Simulation summary

r2SCAN+U run on Ba3Ti2VO8 [No. 164] finished: elastic tensor component C11 = 144 GPa, elastic tensor component C12 = 56.1 GPa, elastic tensor component C13 = 49.8 GPa, elastic tensor component C33 = 229 GPa, elastic tensor component C44 = 42.4 GPa, elastic tensor component C14 = -0.7 GPa
DFT-r2SCAN run on RuAsP [No. 31] finished: elastic tensor component C11 = 296 GPa, elastic tensor component C12 = 44.9 GPa, elastic tensor component C13 = 118 GPa, elastic tensor component C22 = 433 GPa, elastic tensor component C23 = 110 GPa, elastic tensor component C33 = 367 GPa
DFT-r2SCAN run on HfSi2 [Fddd] finished: elastic tensor component C11 = 321 GPa, elastic tensor component C12 = 31.0 GPa, elastic tensor component C13 = 83.9 GPa, elastic tensor component C22 = 282 GPa, elastic tensor component C23 = 32.4 GPa, elastic tensor component C33 = 396 GPa
r2SCAN+rVV10 run on NbO2I [Pnma] finished: elastic tensor component C11 = 41.7 GPa, elastic tensor component C12 = 19.8 GPa, elastic tensor component C13 = 9.0 GPa, elastic tensor component C22 = 192 GPa, elastic tensor component C23 = 30.9 GPa, elastic tensor component C33 = 157 GPa
r2SCAN+U run on ErFeO3 [Pnma] finished: elastic tensor component C11 = 355 GPa, elastic tensor component C12 = 152 GPa, elastic tensor component C13 = 149 GPa, elastic tensor component C22 = 279 GPa, elastic tensor component C23 = 128 GPa, elastic tensor component C33 = 316 GPa
r2SCAN+U run on Sr10FeRu4O20 [No. 87] finished: elastic tensor component C11 = 246 GPa, elastic tensor component C12 = 91.1 GPa, elastic tensor component C13 = 86.1 GPa, elastic tensor component C33 = 242 GPa, elastic tensor component C44 = 64.7 GPa, elastic tensor component C66 = 90.0 GPa
DFT-r2SCAN run on TiFeAs [P4/nmm] finished: elastic tensor component C11 = 212 GPa, elastic tensor component C12 = 131 GPa, elastic tensor component C13 = 110 GPa, elastic tensor component C33 = 218 GPa, elastic tensor component C44 = 67.9 GPa, elastic tensor component C66 = 141 GPa
DFT-r2SCAN run on Sr2MgPt4Ga3 [No. 115] finished: elastic tensor component C11 = 122 GPa, elastic tensor component C12 = 68.0 GPa, elastic tensor component C13 = 94.5 GPa, elastic tensor component C33 = 137 GPa, elastic tensor component C44 = 43.6 GPa, elastic tensor component C66 = 18.9 GPa